Calculated properties

4H-silicon carbide, pair made of a C monovacancy and a P-for-Si substitution, 4H polytype, charge 0, spin 1/2, on the quasi-cubic site of C and the quasi-cubic site of Si, about Cs symmetry, nucleus: C with 4 Si at 1.88 to 1.91 Å, 4.76 Å from the atom with the most spin, mean of 2 alike | HSE06 | principal ¹³C hyperfine value (smallest in size): 30.4 MHz | principal ¹³C hyperfine value (middle in size): 30.6 MHz | principal ¹³C hyperfine value (largest in size): 42.9 MHz | core-polarization part of the isotropic ¹³C hyperfine coupling: -3.80 MHz